Simulation summary

Crystal, Space group, Method, Remark, Result
Mo1 Se1 Te1, P6̄m2, PBE+D3(BJ), -, hole effective mass mh* harmonically averaged over directions 0.797 m₀; Voigt–Reuss–Hill shear modulus 40.95 GPa; aggregate Young's modulus Y (VRH) 97.01 GPa; elastic modulus C11 158.7 GPa; elastic modulus C12 33.92 GPa
Ti2Si3C5, R3m, r2SCAN meta-GGA, doubtful, hole effective mass mh* harmonically averaged over directions 1.627 m₀